Computed values

crystal & space group & observed & theory & formation energy [eV per atom] \\
\hline
monoclinic AgCr2S4 & P2/m, #10 & - & r2SCAN meta-GGA & -0.7 \\
monoclinic C24H26Cl2N4O12 & P2/c, #13 & - & r²SCAN+rVV10 & -0.5 \\
TmI3 & C2/m & TmI3 (R-3): formation enthalpy = -143.8 kcal/mol (single crystal, 298 K) & r²SCAN+rVV10 & -1.6 \\
trigonal KInSiF6 & P312, #149 & - & r2SCAN meta-GGA & -3.0 \\
PbCdSnCl6 & P42nm & - & r²SCAN+rVV10 & -1.3 \\
triclinic C20H28N2O4 & P-1, #2 & - & r²SCAN+rVV10 & -0.2 \\
NiCo(TeO3)2 & C2 & - & r²SCAN+U & -1.2 \\
TaPd6Au5 & Cmmm & - & r2SCAN meta-GGA & -0.3 \\